{"compound": "NaLiZnO2", "space_group": "C2/m", "method": "MACE-MPA-0+D3(BJ) (machine-learned potential)", "remark": "doubtful: it relaxed to a cell whose proportions differ from the given one's by over 8%", "lowest zone-center optical phonon frequency (negative if imaginary) [1/cm]": 82.13}
{"compound": "RbLiGeF₆", "space_group": "P312", "method": "PBEsol", "lowest zone-center optical phonon frequency (negative if imaginary) [1/cm]": 64.44}
{"compound": "RuPtNi₂Al₄", "space_group": "P4mm", "method": "PBEsol", "lowest zone-center optical phonon frequency (negative if imaginary) [1/cm]": 84.82}
{"compound": "MgMnSi", "space_group": "P4/nmm", "method": "r2SCAN", "remark": "doubtful", "lowest zone-center optical phonon frequency (negative if imaginary) [1/cm]": 182.1}
{"compound": "HfAlC₂", "space_group": "P4/mmm", "method": "PBEsol", "lowest zone-center optical phonon frequency (negative if imaginary) [1/cm]": 153.0}
{"compound": "MnFe₂Ni", "space_group": "I4/mmm", "method": "MEAM (force field)", "lowest zone-center optical phonon frequency (negative if imaginary) [1/cm]": 169.8}
{"compound": "SrAg₄Ge₂", "space_group": "Cmmm", "method": "PBEsol", "lowest zone-center optical phonon frequency (negative if imaginary) [1/cm]": 56.33}
{"compound": "CuIrS2", "space_group": "C2/m", "method": "PBEsol", "lowest zone-center optical phonon frequency (negative if imaginary) [1/cm]": 71.85}
{"compound": "Cu₂GeS₃", "space_group": "Cmc2₁", "method": "PBEsol", "lowest zone-center optical phonon frequency (negative if imaginary) [1/cm]": 61.90}
{"compound": "InGaSb2", "space_group": "Pmc21", "method": "PET-MAD-S 1.6 (machine-learned potential)", "lowest zone-center optical phonon frequency (negative if imaginary) [1/cm]": 37.72}
{"compound": "Ti₆CBi₂", "space_group": "I4/mmm", "method": "PBEsol", "lowest zone-center optical phonon frequency (negative if imaginary) [1/cm]": 67.30}
{"compound": "AgCu5Zn4", "space_group": "P4/mmm", "method": "PBEsol", "lowest zone-center optical phonon frequency (negative if imaginary) [1/cm]": 69.15}